DFT results

compound  case  functional  remark  effective coordination number in cation layer 7 (counted from the face with the higher vacuum level)  effective coordination number in cation layer 8 (counted from the face with the higher vacuum level)
c-ZrO2 (110) slab in vacuum (Fm-3m, 8 cation layers)  adsorbate density 3 H2O/36 Å² on each face  r2SCAN+rVV10  not checked against measurements; the film left that phase as it relaxed, and what it became depends on the search; some molecules are loosely bound and turn easily; sensitive to the arrangement of H  6.6  6.7